Computed values

* In2GaAsSb2 (P3m1), indium-site zinc (Zn_In) (next to 3 As and 1 Sb), 1 in 8: DFT-PBE lattice parameter along the a axis 4.437 Å, unit-cell parameter c 11.01 Å, mean distance between the dopant and its 4 nearest neighbours 2.592 Å, change in average atomic volume -2.334 %